First-principles data

SrB2C2 (I4/mcm) | r2SCAN | shear modulus: 98.4 GPa | Young's modulus: 237 GPa | Poisson ratio: 0.21 | density: 3.73 g/cm³ | hydrostatic bulk modulus: 114 GPa | universal anisotropy index: 1.8
Ca1 Hf1 O5 Si1 (No. 15) | r2SCAN + SOC | valence spin splitting: 0.00 meV | valence spin splitting coefficient α: 0.00 eV Å | conduction spin splitting: 0.00 meV | conduction spin splitting coefficient α: 0.00 eV Å